DFT results

| crystal | space group | theory | lattice constant a [Å] | lattice constant c [Å] | experiment |
|---|---|---|---|---|---|
| Zr2CS MAX phase | P63/mmc | DFT (r2SCAN) | 3.428 | 12.20 | a = 3.4, c = 12.11 Å (hexagonal) |